Compound & Space group & Case & Method & Remark & Heat of formation [eV atom⁻¹] \\
\hline
trigonal Cs$_2$I$_6$U & P$\bar{3}$m1, #164 & - & PET-OMat-S (machine-learned potential) & - & -1.35 \\
tetragonal AuFeTi$_4$ & P4/mmm, #123 & - & GGA-PBEsol & - & -0.33 \\
CdHgZn2Te4 & Aem2 & Cm order with 62% unlike pairs & GGA-PBEsol & - & -0.32 \\
Ge3STe2 & Cm & - & LDA & doubtful: it includes the strain energy of another functional's geometry & -0.13 \\
tetragonal AgFePt$_2$ & P4/mmm, #123 & - & N12 & - & -0.11 \\
tetragonal CoNbRh$_2$ & P4/mmm, #123 & - & GGA-PBEsol & - & -0.42 \\
Zr3N & P6322 & - & r²SCAN & - & -1.05 \\
cubic scandium disilicide & Fm$\bar{3}$m, #225 & - & GGA-PBEsol & - & 0.04 \\
tetragonal AuNi$_6$Pt & P4/mmm, #123 & - & GGA-PBEsol & - & 0.00 \\
WTaSe4 & Cmm2 & - & r2SCAN+rVV10 & - & -0.75 \\
rhombohedral Mg$_3$O$_6$Sc$_2$ & R3m, #160 & - & r²SCAN & - & -3.25 \\
Y4Au3Zn & P4/mmm & - & SCAN+rVV10 & doubtful: it includes the strain energy of another functional's geometry & -0.97 \\